Simulation summary

gamma′-GaSe / HSE06 / E_form: -0.69 eV/atom; vs expt.: GaSe (phase not stated): formation enthalpy -145 kJ/mol (single crystal, 298.15 K, combustion and synthesis calorimetry)
Be5Pd3 (P4/mmm) / r²SCAN / E_form: -0.42 eV/atom
ordered Sr0.5Ca0.5SnS2 (P4mm) / r²SCAN / E_form: -1.40 eV/atom
MnLi2P2 (P-3m1) / r²SCAN / E_form: -0.54 eV/atom
GaAgSiS4 (I-4) / r²SCAN / E_form: -0.68 eV/atom
HgCaCl4 (P4/nbm) / r2SCAN+rVV10 / E_form: -1.79 eV/atom
ZrGa5 (Cmmm) / r²SCAN / E_form: -0.20 eV/atom
Bi2MgBa (I4/mmm) / r²SCAN / E_form: -0.81 eV/atom